Calculated properties

Compound & System & Theory & Remark & non-radiative electron-capture barrier by Marcus theory, starting from charge state +2 [eV] & Classical hole-capture energy barrier from the crossing of the configuration-coordinate curves, initial charge +1 [eV] & Marcus hole-capture barrier, q = +1 [eV] \\
\hline
beta-Si₃N₄ & V_N–Al_Si, N site with Si coordination number 3 and average bond distance 1.73 Å, supercell moment 0 μB for charge +2, 1 μB for charge +1 & DD-r²SCAN & one charge is never the lowest (negative U); such barriers missed their lab check, and real ones can be far lower & 1.08 & 0.00 & 0.00 \\